α-quartz GeO2, Hf_Ge, μ_tot(q = +1) = 1 μB, μ_tot(q = 0) = 0 μB; HISS (remark: such values missed their lab check); ħΩ (charge +1, +1/0 configuration coordinate): 25 meV; energy released on relaxing charge state 0 from the equilibrium geometry of charge state +1 to its own: 1.61 eV; SHR in charge state 0, from the geometry of charge state +1: 42; ħΩ (charge 0, +1/0 configuration coordinate): 34 meV; 0 K emission peak width (FWHM) for capture of a CBM electron by the +1 charge state: 0.60 eV
adsorbate-free NiAl(110), ordered monolayer of the amine C4H11N (R-NH2 → RNH2*, R = butyl), 4.33 molecules/nm², 1 per cell; optB88-vdW on rev-vdW-DF2 geometries (remark: not checked against measurements; noisy by about 0.05 eV); WF of the uncoated surface: 4.91 eV
Sn on W's site in amorphous Ru46W28N26, mean over sites; r2SCAN meta-GGA (remark: not checked against measurements; a learned potential made the glass; only 2 sites gave a value; sites were chosen for an easy hop of the host's atom); jump barrier into an adjacent tungsten vacancy: 1.60 eV
Al(N(CH3)2)2Cp adsorbed on Al-terminated D023-ZrAl3(110); rev-vdW-DF2; d_max(C-C) within the adsorbate: 1.45 Å
hafnon (HfSiO4), Cu_Hf, charge 0, spin 3/2, about Cs symmetry, nucleus: O with 1 Si at 1.64 Å, 1 Cu at 2.02 Å and 1 Hf at 2.27 Å, 2.02 Å from the atom with the most spin; HSE06 hybrid DFT (remark: a lower, rearranged state exists; the ground state is unsure); ¹⁷O principal hyperfine coupling constant (smallest in magnitude): -18.0 MHz; intermediate-magnitude principal value of the ¹⁷O hyperfine tensor: -21.7 MHz; ¹⁷O A-tensor eigenvalue of largest magnitude: -35.7 MHz; core-polarization contribution to the ¹⁷O isotropic hyperfine coupling constant: 5.39 MHz
ordered Hf0.5Zr0.5O2 in Pc, Sc_Hf, polar orthorhombic phase, Hf and Zr in alternate (001) planes, charge 0, spin 1/2, about C1 symmetry, nucleus: O with 2 Zr at 2.04 to 2.14 Å and 1 Hf at 2.15 Å, 2.77 Å from the atom with the most spin; PBEsol on HSE06 geometries (remark: a lower, rearranged state exists); isotropic part of the ¹⁷O hyperfine tensor: -3.38 MHz; A_dip(¹⁷O) (A∥ = A_iso + 2A_dip): -4.64 MHz; CQ(¹⁷O): 1.86 MHz; site spin magnetisation (Voronoi-cell integration): 0.028 electrons
3C-SiC in F-43m, Al on Si's site next to Al on Si's site, in its lowest form at each charge; r2SCAN meta-GGA (remark: the pair may not be bound; not checked against measurements); relaxation volume (charge state -2, electron reservoir at the VBM): 7.7 Å^3; relaxation volume (charge state -2, electron reservoir at the CBM): 8.6 Å^3; min. slope of formation energy vs. (001) biaxial tensile strain across orientational variants of the defect, q = -2, EF = VBM: -152 meV/%; largest (most positive) strain derivative of the formation energy among defect orientations, (001) biaxial tension, charge state -2, Fermi level at the valence band maximum: -140 meV/%; strain derivative of the defect formation energy for uniaxial stress along [110] (tensile strain positive), charge state -2, EF at the VBM, minimum over defect orientations: -81 meV/%; formation energy change per unit tensile strain under [110] uniaxial stress, highest value over orientations, q = -2, EF at the valence band maximum: -70 meV/%
C dangling bond (backed by three Si, a C adatom over a second-layer C) with added Cl near the interface of SiO2 on the polar faces of 4H-SiC, 0.4 Å from interface 1 on the amorphous SiO2 side, Si-face (0001) 4H-SiC/SiO2 interface; HSE06 hybrid DFT (remark: one site in one model; a metastable level; a lower structure may be missing; the passivant also bonds to other atoms; the defect moves or rebonds away from this site; a nearby site is lower; a lower state of another sort isn't counted; this method missed its lab check); +2/+1 trap level above the valence band edge of 4H-SiC: 1.79 eV
an O vacancy with added H near the interface of amorphous La2O3 on amorphous SiO2, 1.6 Å into the amorphous SiO2 from interface 1; HSE06 hybrid DFT (remark: one site in one model; a metastable level; the passivant doesn't stay bonded at the defect; its depth differs with its charge; this method missed its lab check); defect level (+1/0) above EV of a-La2O3: 4.45 eV
a-In-Zn-O (cation ratio In:Zn = 5:1), O atom (bonded to 2 In and 2 Zn; 2.70 Å from the defect) at interstitial H (charge -1; as a hydroxyl; nearest metals Zn at 2.5 Å, Zn at 2.6 Å, In at 2.7 Å, In at 2.7 Å and In at 2.8 Å); r2SCAN meta-GGA (remark: not checked against measurements; a learned potential made the glass; it may ionize in a larger cell; metals trap two of the electrons, and in HSE06 such forms are almost never as stable as charge +1; without the cell's charged background, about 0.2 eV higher per unit of positive charge; with the core hole its sign may differ); initial-state ΔBE(O 1s) vs. the O mean in the defect-free film: -0.09 eV; initial-state O 1s core-level shift (CLS) from the same atom's binding energy in the pristine structure: -0.17 eV
tetragonal Ti2CN in I4_1/amd, bound O–vacancy pair, with the vacancy on the N site,, O adjacent to 6 Ti; r2SCAN meta-GGA (remark: not checked against measurements; the lowest interstitial has a host atom off its site, which may take a high barrier to reach; in the undisturbed crystal it would dissolve less, bind to vacancies much more strongly and perhaps move faster); vacancy trapping energy of interstitial oxygen neglecting zero-point energy (positive when trapping is favorable): 5.68 eV; E_bind(O_i–vacancy) incl. ZPE (attraction positive): 5.68 eV
SiO2 on Si(001) (model 3), Si dangling bond (backed by three Si, a centre of the Pb family) near the interface, 0.9 Å into the Si from interface 1, total charge 0, reaction: Si-F → bare Si + F in a nearby bond; RPBE (remark: one path at one site in one model; not checked against measurements); reaction energy ΔEr (EFS − EIS): 1.85 eV
the transition state for diffusion of O into the Sc-terminated ScSi(010) surface, axes c < a < b, the most weakly bound atom of an adsorbed layer of 5.2 O atoms/nm² (3 per cell), with the others left on the surface, between its most stable site up to 2.15 Å deep and that 2.15 to 4.3 Å deep; rev-vdW-DF2 (remark: the saddle leads to a state with a displaced host atom); O height above the topmost atoms of the clean surface: -3.88 Å; O–Sc NN distance: 2.09 Å; O–Si NN distance: 2.50 Å; r(O···O) to the closest other O in the layer: 5.55 Å; net Bader charge of O: -1.35 e
gas-phase formation of ScF3 and HBr from ScBrF2 and HF by protonolysis; PW6B95-D3(BJ)//ωB97X-D3(BJ) (remark: the same calculation in ωB97M-V missed its lab check on transition metals' reaction enthalpies); 298 K reaction enthalpy: -13.6 kJ mol⁻¹
amorphous Ga-Zn oxide (Ga:Zn = 5:1), Ga atom (with a share of the trapped electrons; neighbours O at 1.89, 1.90, 1.95 and 2.10 Å; nearest metal Ga at 2.38 Å; 1.45 Å from the defect) at an O vacancy with one H 3.9 Å away (charge -1; as H on metal; the missing O was bonded to 2 Ga and 2 Zn; the metals nearest to the vacant site are Ga at 1.4 Å, Ga at 1.7 Å, Ga at 2.1 Å, Ga at 3.0 Å and Ga at 3.6 Å); HSE06 ΔSCF on r²SCAN geometries (remark: not checked against measurements; a learned potential made the glass; metals trap two of the electrons; without the cell's charged background, about 0.2 eV higher per unit of positive charge); Ga 2p core-level binding energy shift relative to the Ga average in the defect-free film: -0.89 eV
amorphous HfO2 film on amorphous InGa3Zn2O8, In atom (bonded to 3 O at 2.08 to 2.16 Å and 1 N at 2.16 Å; bonded to the added N; 6.0 Å into the amorphous InGa3Zn2O8 from the other interface) at an O vacancy with added N (charge -1; 6.2 Å into the amorphous InGa3Zn2O8 from the interface) in a stack; HSE06 ΔSCF (remark: atoms' shifts narrowly missed their lab check; one small model of the interface; includes a wider rearrangement of the stack); In 3d core-level shift (CLS) referenced to the same atom in the defect-free cell: -0.29 eV
ZrO2:Sn (Pca2₁, Sn on 6.25% of cation sites), film orientation (001), biaxial strain -2%, alloy model: one Zr30Sn2O64 SQS, domain state: single, tensor axes: 1 = long axis, 3 = P direction from the fluorite reference; DFT-LDA (remark: not checked against measurements); elastic constant C11: 452 GPa; elastic constant C22: 395 GPa; elastic constant C33: 405 GPa; elastic constant C23: 151 GPa; elastic constant C13: 146 GPa; elastic constant C12: 208 GPa
AlP (F-43m) with Sn on 6.25% of the Al sites (1.5×10²¹ cm⁻³), periodic array of neutral dopants, at the undoped r2SCAN lattice, no spin-orbit coupling; TASK on r²SCAN geometries (remark: the same calculation in HSE06 missed its lab check; the Fermi level is uncertain); EF − EV: 2.870 eV
Ge vacancy near the SiO2/strained Si0.5Ge0.5(001) interface (in-plane lattice parameter of Si), 9.1 Å into Si0.5Ge0.5 from interface no. 2, site having 2 Ge and 2 Si atoms as bonding partners; HISS (remark: one site in one model; one charge is only metastable; the same calculation in HSE06 missed its lab check); thermodynamic charge transition level ε(+1/0) referenced to the Si0.5Ge0.5 valence band maximum: -0.08 eV; thermodynamic charge transition level ε(-3/-4) referenced to the Si0.5Ge0.5 valence band maximum: 1.64 eV
rutile SnO2, Ca_Sn, μ_tot(q = +1) = 3 μB, μ_tot(q = 0) = 2 μB; r2SCAN meta-GGA (remark: the spin is unsure; a lower electronic state was found; one charge would lose its carrier to a band; such barriers missed their lab check, and real ones can be far lower); Marcus-theory energy barrier to electron capture, initial charge +1: 2.09 eV; hole capture barrier Eb (classical, CCD, initial charge state q = 0): 0.30 eV; ΔEb for h⁺ capture (Marcus), initial charge state 0: 0.30 eV
bare θ-TaN(0001), ending in Ta, O atom (in C6MoO6; bonded to C, and to 2 Ta of the surface; one of 2 alike) of reacted Mo(CO)6 (split into C5MoO5 (on Ta) and CO (on Ta)), coverage 1.12 per nm²; RPBE ΔSCF on r²SCAN+rVV10 geometries (remark: its lab check passed, but had no case like this; the surface is metastable, as it has a lower form; other products may be lower); O 1s core-level binding energy relative to EF (calibrated against one experimental peak): 531.76 eV
H atom on Rh(111) precovered with 2.5 N,N′-dimethylacetamidinate (Me-amd) groups per nm², 1.57 nm² cell, Me-amd: N,N'-dimethylacetamidinate; RPBE//rev-vdW-DF2 (remark: the same calculation in rev-vdW-DF2 missed its lab check on clean surfaces); reaction energy of formation from gaseous H2: -0.34 eV
LaF3(0001), ligand transfer F* + AlCl(CH3)2 → CH3* + AlFCl(CH3), which hands CH3 to a top La atom (originally bonded to 9 F; already with 1 CH3 in place of as many F), 1.33 nm² cell; r²SCAN+rVV10 (remark: this method missed its lab check on barriers; a higher saddle may lie on the way; a lower path may exist); intrinsic activation energy (relative to the adsorbed reactant): 2.11 eV; ΔETS (relative to the separated reactants): 0.21 eV; reverse activation energy from the adsorbed products: 0.55 eV
low-cristobalite SiO2(101) carrying 2.4 TMS-capped sites (OSiMe3) and 2.4 OH per nm², reaction O-H* + AlMe3 → O-AlMe2* + CH4 (first ligand exchange), 1.63 nm² supercell; transition-state theory on HSE06-D3(BJ)//r²SCAN+rVV10 with a CCSD(T) cluster correction (remark: r2SCAN+rVV10 missed its lab check on barriers); base-10 log of the elementary-step rate constant, in s⁻¹, from the adsorbed initial state at 300 °C: 6.4; base-10 log of the elementary-step rate constant, in s⁻¹, from the adsorbed initial state at 400 °C: 7.1